First-principles data

Sb₆O₈Te (space group R-3) by HSE → mean atomic volume 19.9 Å³/atom
GeSe₃ (space group P2₁/m) by optB86b-vdW → mean atomic volume 24.6 Å³/atom